{"formula": "amorphous indium zinc oxide with an atomic In:Zn ratio of 5:1", "case": "O atom (neighbours In at 2.03 Å (which has 5 O), In at 2.06 Å (5 O), In at 2.12 Å (5 O)), defect-free, quenched sample 5", "xc": "r²SCAN ΔSCF", "remark": "not checked against measurements; a learned potential made the glass", "core-level O 1s binding-energy shift (relative to its element's mean in the defect-free film) [eV]": -0.04}
{"formula": "zinc(II) oxide (ZnO)", "case": "nearest-neighbor Va(Zn)–Ag(Zn) pair, charge -1, atom: O with 3 Zn at 1.88 to 1.89 Å, 2.2 Å from the defect", "xc": "PBEsol ΔSCF on r²SCAN geometries", "remark": "such values missed their lab check", "core-level O 1s binding-energy shift (relative to the perfect crystal) [eV]": -1.43}
{"formula": "quartz-type germanium oxide", "case": "nearest-neighbor Va(Ge)–F(O) pair, charge -1, atom: O with 1 O at 1.48 Å and 1 Ge at 1.82 Å, part of the defect", "xc": "HSE06 ΔSCF on r²SCAN geometries", "remark": "such values missed their lab check", "core-level O 1s binding-energy shift (relative to the perfect crystal) [eV]": 0.74}
{"formula": "Ru(0001), with a quarter layer of O in hcp hollows (2×2)", "case": "O atom (bonded to S) of intact adsorbed SO2, coverage 0.99 per nm²", "xc": "RPBE ΔSCF on r²SCAN+rVV10 geometries", "remark": "not checked against measurements", "core-level O 1s binding-energy shift (relative to O bonded to S in gaseous SO2, after adding the adsorbate-free surface's work function) [eV]": -4.61}